Q: What does r2SCAN meta-GGA give for orthorhombic Ga₄LuNi [Cmcm, orthorhombic]?
A: The formation energy from the elements is -0.5 eV/atom.

Q: What does r²SCAN+rVV10 give for Cs3In2H4 [C2/c]?
A: The formation energy from the elements is -0.2 eV/atom.

Task: estimate the r2SCAN meta-GGA result for orthorhombic BaNi₅Si₃ [Cmcm, orthorhombic].
Answer: formation energy from the elements -0.5 eV/atom

Task: estimate the r2SCAN meta-GGA result for hexagonal Ge₃NiY₂ [P6/mmm, hexagonal].
Answer: formation energy from the elements -0.8 eV/atom

Q: What does r2SCAN meta-GGA give for UPb3 [Pm-3m]?
A: The formation energy from the elements is -0.1 eV/atom.
As measured, UPb3 (Pm-3m) has a formation enthalpy of -65.92 kJ/mol, or -0.1708 eV/atom (AuCu3 type, 298.15 K).

Q: What does r2SCAN meta-GGA give for tetragonal Ga₄IrRh₃Sr₂ [P4̄m2, tetragonal]?
A: The formation energy from the elements is -0.7 eV/atom.

Q: What does r2SCAN meta-GGA give for orthorhombic strontium monogermanide [Cmcm, orthorhombic]?
A: The formation energy from the elements is -0.7 eV/atom.

Q: What does r2SCAN meta-GGA give for hexagonal LaNi₂Si [P6₃/mmc, hexagonal]?
A: The formation energy from the elements is -0.6 eV/atom.